Formula & Case & Theory & Remark & Vacuum-to-vacuum electrostatic potential step (top minus bottom, s = 0.33 Å) [V] & Vacuum-to-vacuum electrostatic potential step (top minus bottom, s = 0.66 Å) [V] & Vacuum-to-vacuum electrostatic potential step (top minus bottom, s = 1 Å) [V] & Vacuum-to-vacuum electrostatic potential step (top minus bottom, s = 1.34 Å) [V] & Vacuum-to-vacuum electrostatic potential step (top minus bottom, s = 1.67 Å) [V] & Vacuum-to-vacuum electrostatic potential step (top minus bottom, s = 2.02 Å) [V] \\
\hline
an α-In2Se3-type monolayer of Al2S2Se (S-Al-S-Al-Se from the bottom) & the polar form is the one with its fourfold metal below, uniform polarization reversal at fixed lattice, starting with the fourfold metal below and sixfold above, s is the path length over all atoms & r²SCAN+rVV10 & not checked against measurements & -2.14 & -2.00 & -1.78 & -1.48 & -1.10 & -0.56 \\